Calculated properties

DFT (r2SCAN) run on CrLi₆F₁₂ in R3̄, No. 148 finished: ΔE(VB1–VB2) = 0.00 eV
DFT (r2SCAN) run on CaRb₂CsF₅ in Immm, No. 71 finished: ΔE(VB1–VB2) = 0.00 eV